Calculated properties

According to DFT-PBEsol, LaAlP₂ (P3m1) has a lowest optical phonon at the zone centre (negative if imaginary) of 41.11 cm⁻¹.
At the HSE06@PBE level, zinc-blende BeS (F-43m) shows a theoretical band gap of 4.07 eV. In the lab, it shows a band gap of 5.5 eV.
At the DFT-PBEsol level, a sheet of WS2 (-1% biaxial strain in its plane) shows an ionization energy of 5.66 eV.
According to DFT-PBEsol, AgIn (P6̄m2) has a formation energy of 0.01 eV per atom.